the aqueous cleavage of the Si-Si bond of Si(OH)3-SiH2CH3 (a cluster model of carbon-doped silicon) by OH⁻, 3 further explicit waters, etchant at 1 mol/L, associative path by r2SCAN-D4/SMD//B3LYP-D4 (remark: this method missed its lab check) → free energy of the pre-reaction complex with respect to the isolated reactants at 25 °C -15.9 kJ mol⁻¹, Gibbs energy of activation Δ‡G for TS1 measured from the isolated reactants (formation of the Si-O bond, 25 °C) 30.0 kJ mol⁻¹, free energy of the adduct intermediate relative to the isolated reactants at 25 °C 21.0 kJ mol⁻¹, ΔG(TS2) vs. separated reactants (Si-Si breaks, H transfer, 25 °C) 42.6 kJ mol⁻¹, product-complex free energy at 25 °C, referenced to the free reactants -123.5 kJ mol⁻¹
water-mediated B–F bond cleavage in aqueous [B(OH)F2–F]⁻, 3 further explicit waters, in pure water, dissociative path by PBE0-D3(BJ)/SMD//B3LYP-D4 (remark: this method missed its lab check) → free energy of the pre-reaction complex with respect to the isolated reactants at 25 °C 13.9 kJ mol⁻¹, relative Gibbs free energy of the intermediate at 25 °C (bond broken and not replaced, separated reactants = 0) 78.8 kJ mol⁻¹, product-complex free energy at 25 °C, referenced to the free reactants 32.0 kJ mol⁻¹
reaction of HF with SiH2(OH)–GeH3 (model compound for SiGe) that cleaves the Si–Ge linkage in aqueous solution, extra explicit waters: 3, etchant: 1 M, mechanism: associative by PBE0-D3(BJ)/SMD//B3LYP-D4 (remark: this method missed its lab check) → free energy of the pre-reaction complex with respect to the isolated reactants at 25 °C 15.3 kJ mol⁻¹, relative free energy ΔG of the adduct IM1 at 25 °C (separated reactants taken as zero) 56.0 kJ mol⁻¹, Gibbs free energy change ΔG on going from the separated reactants to the second TS (Si–Ge scission) at 25 °C 64.7 kJ mol⁻¹, Gibbs free energy change at 25 °C from the separated reactants to the second intermediate, with the bond broken and a new group bonded to the central atom 51.9 kJ mol⁻¹, product-complex free energy at 25 °C, referenced to the free reactants -71.1 kJ mol⁻¹
Ge(GeH3)3-GeH3 + H2O2 reaction in water (Ge–Ge bond oxidation, Ge cluster model), one-step oxidation, [etchant] = 1 M, 3 extra explicit H2O by ωB97M-V/C-PCM//B3LYP-D4 (remark: this method missed its lab check) → free energy of the pre-reaction complex with respect to the isolated reactants at 25 °C 46.6 kJ mol⁻¹, product-complex free energy at 25 °C, referenced to the free reactants -298.8 kJ mol⁻¹